DFT results

Task: estimate the r2SCAN result for CaAgBr4 (#140).
Answer: calculated density 4.457 g/cc, average nearest-neighbor distance 2.679 angstrom, a-axis lattice constant 7.221 angstrom, unit-cell parameter c 13.36 angstrom and average Br-site bond length (first coordination sphere) 2.604 angstrom

Q: What does r2SCAN give for Fe5Pb (P4/mmm)?
A: The calculated density is 9.384 g/cc, the average nearest-neighbor distance is 2.568 angstrom, the a-axis lattice constant is 3.083 angstrom, the unit-cell parameter c is 9.058 angstrom and the mean distance d_avg of the 8 nearest atoms from the Pb site is 2.958 angstrom.

Task: estimate the PBEsol result for Ni4Cu3 (#139).
Answer: calculated density 9.338 g/cc, average nearest-neighbor distance 2.399 angstrom, a-axis lattice constant 2.834 angstrom, unit-cell parameter c 18.84 angstrom and mean distance d_avg of the 14 nearest atoms from the Ni site 2.567 angstrom

Experiment gives SiC (P63mc) a density of 3.2 g/cm³ (2H wurtzite, single crystal, X-ray density, X-ray diffraction) and a = 3.08 Å (2H, approximate value).
Task: estimate the PBEsol result for 2H-SiC (P63mc) (started as wurtzite).
Answer: calculated density 3.220 g/cc, average nearest-neighbor distance 1.883 angstrom, a-axis lattice constant 3.076 angstrom, unit-cell parameter c 5.048 angstrom and closest interatomic contact involving silicon 1.883 angstrom

Task: estimate the r2SCAN result for Pt2CuAl (#65).
Answer: calculated density 14.46 g/cc, average nearest-neighbor distance 2.642 angstrom, a-axis lattice constant 5.607 angstrom, b lattice parameter 6.916 angstrom, unit-cell parameter c 2.848 angstrom and closest interatomic contact involving platinum 2.642 angstrom

Task: estimate the r2SCAN result for TiGa7 (#225) (+1% biaxial strain parallel to (001)).
Answer: calculated density 6.644 g/cc, average nearest-neighbor distance 2.863 angstrom, shortest bond length from Ga to its first coordination sphere 2.863 angstrom, largest Ga–ligand distance in the first coordination shell 2.890 angstrom and (001) out-of-plane strain -0.925 %

Task: estimate the r2SCAN result for HfTa3Nb4 (#141).
Answer: calculated density 12.29 g/cc, average nearest-neighbor distance 2.857 angstrom, a-axis lattice constant 6.674 angstrom and unit-cell parameter c 13.27 angstrom

In the lab, Cu2ZnSnS4 (tetragonal, I-4) shows a density of 4.49 g/cm³.
Q: What does r2SCAN give for copper zinc tin sulfide (#39)?
A: The calculated density is 4.549 g/cc, the average nearest-neighbor distance is 2.296 angstrom, the a-axis lattice constant is 7.682 angstrom, the b lattice parameter is 7.747 angstrom and the unit-cell parameter c is 10.78 angstrom.